DFT results

Crystal, Case, Theory, Product-state length of the new Ge-H bond [Å]
"Ge(100)-(2×1), with one H on each dimer atom", "etch step H(g) → H (on its neighbour Ge), with the surface's Ge-Ge parted (the first reaction of H• near the Ge-Ge back bond of (*Ge)2(*GeH)GeH), 1.28 nm² cell", r2SCAN+rVV10, 1.56